DFT results

RuP3 in P-1 was studied in a calculation of effective masses (r2SCAN on HSE06's structure, without spin-orbit coupling), where its VB1–VB2 splitting at the VBM equals 0.27 eV. Within a calculation of effective masses (r2SCAN on HSE06's structure, without spin-orbit coupling), InAl3P4 in P-43m is found to have a VB1–VB2 splitting at the VBM of 0.00 eV. Cs₂SiH₆ in Fm3̄m, cubic was studied in a calculation of effective masses (r2SCAN on HSE06's structure, without spin-orbit coupling), where its VB1–VB2 splitting at the VBM equals 0.55 eV. VMg₂N₃ in Cmc2₁, orthorhombic was studied in a calculation of effective masses (r2SCAN on HSE06's structure, without spin-orbit coupling), where its VB1–VB2 splitting at the VBM equals 0.03 eV. Na₄SiO₄ in P1̄, triclinic was studied in a calculation of effective masses (r2SCAN on HSE06's structure, without spin-orbit coupling), where its VB1–VB2 splitting at the VBM equals 0.10 eV. InAl3N4 in Cm was studied in a calculation of effective masses (r2SCAN on HSE06's structure, without spin-orbit coupling), where its VB1–VB2 splitting at the VBM equals 0.20 eV. Within a calculation of effective masses (r2SCAN on HSE06's structure, without spin-orbit coupling), Be₂MgSe₃ in Cc, monoclinic is found to have a VB1–VB2 splitting at the VBM of 0.05 eV. Within a calculation of effective masses (r2SCAN on HSE06's structure, without spin-orbit coupling), CdHg₂MgSe₄ in I4̄2m, tetragonal is found to have a VB1–VB2 splitting at the VBM of 0.00 eV. Within r2SCAN meta-GGA, layered hexagonal MoMgN₂ is found to have a VB1–VB2 splitting at the VBM of 1.26 eV, a minimum energy spacing between the highest and second-highest valence bands near the band edge of 0.70 eV and an absolute VBM offset between spin channels of 0.00 eV. yavapaiite-type BaGe(PO4)2 in C2/m was studied in a calculation of effective masses (r2SCAN on HSE06's structure, without spin-orbit coupling), where its VB1–VB2 splitting at the VBM equals 0.22 eV. In₂S₅ in C2/c, monoclinic was studied in a calculation of effective masses (r2SCAN on HSE06+D3's structure, without spin-orbit coupling), where its VB1–VB2 splitting at the VBM equals 0.06 eV. Within a calculation of effective masses (r2SCAN on HSE06's structure, without spin-orbit coupling), AlYCO in P6₃mc, hexagonal is found to have a VB1–VB2 splitting at the VBM of 0.00 eV. ordered Mg₀.₅Hg₀.₅O in R3̄m, rhombohedral was studied in a calculation of effective masses (r2SCAN on HSE06's structure, without spin-orbit coupling), where its VB1–VB2 splitting at the VBM equals 0.00 eV. Within r2SCAN meta-GGA, Cs5Te3 in I4/m is found to have a VB1–VB2 splitting at the VBM of 0.03 eV, a minimum energy spacing between the highest and second-highest valence bands near the band edge of 0.00 eV and an absolute VBM offset between spin channels of 0.00 eV. Within r2SCAN+rVV10, AgAl3As2Te2 in P-4m2 is found to have a VB1–VB2 splitting at the VBM of 1.43 eV, a minimum energy spacing between the highest and second-highest valence bands near the band edge of 0.00 eV and an absolute VBM offset between spin channels of 0.00 eV. Within r2SCAN+rVV10, ordered CdTe₀.₈Se₀.₂ in P3m1, trigonal is found to have a VB1–VB2 splitting at the VBM of 0.00 eV, a minimum energy spacing between the highest and second-highest valence bands near the band edge of 0.00 eV and an absolute VBM offset between spin channels of 0.00 eV.